A neutral W vacancy (site 3 of 3) in W3MoS2Te6 (space group Pmm2) (24-atom cell) was studied in DFT (LDA), where its calculated HOMO-LUMO gap equals 0.000 eV.
Within revPBE0, the point defect Cd_Sn (q = 0) (site 1 of 2) in CdSnO₂ (space group Pmm2) (24-atom cell) (remark: doubtful: a label or description may not fit the structure that was computed) is found to have a calculated HOMO-LUMO gap of 1.472 eV.
The point defect Ga_Mn (7-fold site) in manganese selenide (space group Pmm2) (1 in 12) was studied in DFT-r2SCAN, where its calculated HOMO-LUMO gap equals 0.064 eV.
The point defect Seᵢ (q = 0) in SbSe (space group C2/m) (36-atom cell) was studied in HSE06+D3(BJ), where its calculated HOMO-LUMO gap equals 0.081 eV.
Within DFT-HSE06, Pt substituting for Sn in chalcopyrite ZnSnAs2 (space group I-42d) (1 in 8) is found to have a calculated HOMO-LUMO gap of 0.000 eV.
Sb substituting for Te (site 6 of 7) in W2Mo2STe7 (space group P1) (1 in 14) was studied in DFT-HSE06, where its calculated HOMO-LUMO gap equals 0.000 eV.
The point defect I_Te (site 1 of 2) in CdZn₇S₆Te₂ (space group P3m1) (25% I) was studied in OFR2 (remark: doubtful: the moment doesn't fit the electron count, so bands are partly filled on this k-mesh), where its calculated HOMO-LUMO gap equals 0.000 eV.
The point defect Bi_Sn in BaHgSnS₄ (space group Ama2) (1 in 4) was studied in PBE0, where its calculated HOMO-LUMO gap equals 1.550 eV, its net spin magnetic moment per cell equals 1 μ_B and its maximum site-projected spin moment equals 0.217 μ_B.
The point defect Y_Sr (9-fold site) in Sr₄Ti₃O₁₀ (space group I4/mmm) (12.5% Y) was studied in DFT-HSE06, where its calculated HOMO-LUMO gap equals 0.000 eV.
Within DFT-HSE06, CuSnBi (space group F-43m) is found to have a calculated HOMO-LUMO gap of 0.000 eV.
Within DFT-HSE06, the point defect Hᵢ (q = 0) in In₃GaN₂As₂ (space group Cm) (48-atom cell) is found to have a calculated HOMO-LUMO gap of 0.000 eV.
MoSTe (space group P3m1) was studied in DFT-r2SCAN, where its calculated HOMO-LUMO gap equals 0.000 eV.
The point defect As_Te (site 1 of 2) in Cd₃Hg₃S₄Te₂ (space group P3m1) (1 in 6) was studied in DFT-PBEsol, where its calculated HOMO-LUMO gap equals 0.000 eV.
As substituting for Se (2-fold site) in a sheet of SbGaSe2Te (1 in 8) was studied in DFT-r2SCAN, where its calculated HOMO-LUMO gap equals 0.000 eV.
Pb2CdSnSe4 (space group P2/m) was studied in DFT-r2SCAN, where its calculated HOMO-LUMO gap equals 0.000 eV.
Within DFT-PBEsol, the point defect Si_P in Sr₃Ca₃As₄P₂ (space group P-62m) (1 in 6) is found to have a calculated HOMO-LUMO gap of 0.000 eV.
Te substituting for I in ZrI3 (space group P63/mcm) (5.56% Te) was studied in vdW-DF3-opt1, where its calculated HOMO-LUMO gap equals 0.000 eV.
A neutral P vacancy (4-fold site) in CsCd4P3 (space group P4/mmm) (32-atom cell) was studied in DFT-r2SCAN, where its calculated HOMO-LUMO gap equals 0.000 eV.
The point defect In_Sn (site 1 of 4) in Sn₂SSe₃ (space group P3m1) (1 in 12) was studied in r2SCAN+D3(BJ), where its calculated HOMO-LUMO gap equals 0.000 eV.
Within DFT (LDA), the point defect Sn_Se (q = 0) in SnSSe (space group P6₃mc) (24-atom cell) (remark: doubtful: a label or description may not fit the structure that was computed) is found to have a calculated HOMO-LUMO gap of 0.000 eV.
Within DFT-r2SCAN, the point defect C_Si in BC8 silicon (1 in 64) is found to have a calculated HOMO-LUMO gap of 0.000 eV.
The point defect Pt_Cu in Cu₂HgGeSSe₃ (space group Cm) (1 in 8) was studied in DFT-PBEsol, where its calculated HOMO-LUMO gap equals 0.000 eV.
Within DFT-HSE06, Bi substituting for Te in Mo2SSe2Te (space group P3m1) (1 in 4) is found to have a calculated HOMO-LUMO gap of 0.000 eV.
A neutral Sn-on-Ge antisite (site 1 of 2) in Sn3Ge2Si3 (space group Pmm2) (32-atom cell) was studied in DFT-HSE06, where its calculated HOMO-LUMO gap equals 0.181 eV.
Within DFT-r2SCAN, the point defect Fᵢ (q = 0) in Hf₂ZrTiSe₈ (space group P3m1) (36-atom cell) is found to have a calculated HOMO-LUMO gap of 0.000 eV.
The point defect Clᵢ (q = 0) in KLiMnCl₆ (space group P312) (27-atom cell) was studied in DSH, where its calculated HOMO-LUMO gap equals 0.000 eV, its net spin magnetic moment per cell equals 10 μ_B and its maximum site-projected spin moment equals 3.949 μ_B.
The point defect Fe_Ta in Ta₂SnO₆ (space group C2/c) (1 in 8) was studied in RS-DDH, where its calculated HOMO-LUMO gap equals 0.550 eV, its net spin magnetic moment per cell equals 3 μ_B and its maximum site-projected spin moment equals 1.875 μ_B.
Mg₄Zn₄S₅Te₃ (space group P3m1) was studied in DFT (LDA), where its calculated HOMO-LUMO gap equals 0.031 eV.
Within DFT (LDA), the point defect Osᵢ (q = 0) in RuOsTe₄ (space group P2/m) (24-atom cell) is found to have a calculated HOMO-LUMO gap of 0.000 eV.
Within DFT-PBEsol, Ag substituting for Mg in Mg2Pb2SnS5 (space group C2/m) (1 in 6) is found to have a calculated HOMO-LUMO gap of 0.000 eV.
Within DFT-HSE06, β-FeB₄O₇ is found to have a calculated HOMO-LUMO gap of 3.876 eV and a maximum site-projected spin moment of 3.696 μ_B.
The point defect W_Ta (site 2 of 3) in Ta₃Nb₂V₂N₇ (space group P3m1) (16.7% W) was studied in GAM, where its calculated HOMO-LUMO gap equals 0.000 eV.